aqueous cleavage of the Sn-O bond of Sn(OH)3-OSn(OH)3 (a cluster model of SnO2) by oxalic acid, 3 further explicit waters, etchant at 1 mol/L, a path on which the metal first binds the new group by LC-ωPBE-D3(BJ)/SMD//B3LYP-D4 (remark: this method missed its lab check; rough, as its top isn't a saddle; the metal has fewer neighbors than in many solids, so may react far more easily than its film; the metal may hold too few waters; ωB97M-V's barriers on metals are below measured ones; forms with a further bridge, which can be much lower, were left out) => effective activation Gibbs energy at 25 °C (maximum rise above the lowest preceding minimum, reactants included) 60.0 kJ mol⁻¹, log10 of the Eyring rate constant per bond (s⁻¹) at 25 °C and 1 M etchant 2.3
one Pb atom on substrate-free monolayer 1H-WSe2 with one vacant W site by RPBE on r2SCAN+rVV10 geometries (remark: not checked against measurements; assumes that the spin changes freely; leaving the opening costs more) => through-plane migration barrier across the sheet from the deepest site 1.27 eV
perovskite SrTiO3 with 1 substitutional Mg_Ti and 1 V_O in 8 formula units, lowest arrangement found, stress-free, space group P1, pseudocubic axes a ≤ b ≤ c by PBEsol on r2SCAN+rVV10 geometries (remark: not checked against measurements; its symmetry isn't settled) => average a-axis dynamical effective charge of strontium 2.61 e, mean Born charge of strontium in the b direction 2.48 e, average Born effective charge of Sr along the c axis 2.49 e, average a-axis dynamical effective charge of titanium 6.52 e, mean Born charge of titanium in the b direction 6.65 e, average Born effective charge of Ti along the c axis 6.68 e
reactant-complex minimum on the gas-phase potential energy surface for the protolysis IrF6 + HN(CH3)2 → Ir(N(CH3)2)F5 + HF, quartet by PW6B95-D3(BJ)//ωB97X-D3(BJ) (remark: not checked against measurements; strong spin-orbit coupling is left out) => H − H(separated reactants) at 298 K -148.3 kJ mol⁻¹
α-quartz germanium dioxide in No. 152, F_O center, charge 0, spin 1/2, about C1 symmetry, nucleus: O with 2 Ge at 1.73 to 1.78 Å, 1.78 Å from the atom with the most spin by DFT-HSE06 (remark: this charge is never the stable one) => integrated p spin density inside the atomic PAW sphere 0.064 electrons
(111) face of bare copper, ordered monolayer of the carboxylic acid C11H5F17O2 (R-COOH → RCOO* + ½ H2, R = 1H,1H,2H,2H-perfluorodecyl) by BEEF-vdW on rev-vdW-DF2 geometries (remark: this kind of calculation missed its lab check) => grafting density σ with minimum energy per molecule (σ = 2.6, 3.04 or 3.64) 3.64 molecules/nm²
ZrN in Fm-3m, C trapped at a vacancy of Zr, C next to 1 N, host N displaced off the lattice sites by DFT-r2SCAN (remark: rough, from a coarse k-mesh) => Ω_rel 3.0 Å3
clean TiN(100), reaction [C6H6N]* + Hf(NMe2)4 → NMe2* + [C6H6N]Hf(NMe2)3 (Hf(NMe2)4 = tetrakis(dimethylamido)hafnium) at a full inhibitor layer of aniline (bound by aniline → C6H6N* + ½ H2; 4.5 per nm²), 1.78 nm² cell by optB88-vdW//r2SCAN+rVV10 (remark: not checked against measurements; from a constrained structure, not a true saddle) => energy of the transition state with respect to the separated reactants 3.53 eV